First-principles data

compound, functional, result
"P substituting for Si in the amorphous Ti0.50(Si,Ge)0.50 film of a contact to Si0.5Ge0.5 (sample 2, site 3, 7 Ti and 2 Si neighbors)", HSE06 + SOC, segregation energy from the bulk -1.24 eV; shift of the electron barrier 0.059 eV
Ir Σ11(113) grain boundary with Si substituted at the tight site, "r2SCAN (our DFT code, on a learned potential's structure, mesh ang: 24, spin orbit: True)", segregation energy per defect -0.27 eV
O2 on bare Mo_ML/W(110), the mean of r2SCAN and BEEF-vdW, O2 dissociation barrier 0.00 eV; O2 dissociative adsorption energy -8.33 eV; work function before O2 arrives 4.67 eV
(10-11) grain boundary in Ru with interstitial C at site 2, r²SCAN, segregation energy per defect -0.73 eV; boundary energy -0.31 J/m²; excess volume 0.479 Å; specific resistance 0.744 fΩ m²
atomic oxygen on the Mo monolayer supported on Rh/Ir(111) at a strain of +0.8%, the mean of r2SCAN and BEEF-vdW, O adsorption energy at 1/4 ML -4.30 eV; O adsorption energy from 1/4 to 1/2 ML -4.25 eV; O adsorption energy from 1/2 to 1 ML -3.76 eV; change in work function at 1/4 ML -0.14 eV; upright O vibration at 1/4 ML 514 cm⁻¹; energy of swapping the top two layers under oxygen 0.40 eV/atom
"B migration along Se–Si⁴⁺–O (Se substituting for O) at the Si(001)/SiO2 interface (model B, around site 27, Si–O–Si angles 153° and 144°)", "HSE06 (VASP, on relaxed structures, arrangements: 3)", energy change in the hop 1.33 eV
"Ga for Si in the film (site 10, with 5 Ti and 3 Si as neighbours) at a contact of amorphous Ti0.50Si0.50 on Si, wide sample 6", HSE06 + SOC, segregation energy from the bulk -1.05 eV; shift of the electron barrier -0.007 eV
"As for Si in plane 1 (site 1, with 1 Co and 3 Si as neighbours) at a contact of amorphous Co0.50Si0.50 on Si, sample 2", "r2SCAN (VASP, relaxed, k points: 4)", segregation energy from the bulk -0.82 eV; shift of the electron barrier -0.200 eV; volume added by the dopant 3.72 Å³